interstitial H near the HfO2–InP(001) interface (In-terminated InP), 6.2 Å into the InP from interface 2, the lower cation-terminated (001) face of InP against HfO2, bonded to 1 P at charge +1, bonded to 1 In at charge -1 | HSE06 (remark: one site in one model; shallow levels aren't counted; its depth differs with its charge) | lowest-energy charge state with the Fermi level at the InP valence band edge 1 e | lowest-energy charge state with the Fermi level at the InP CBM -1 e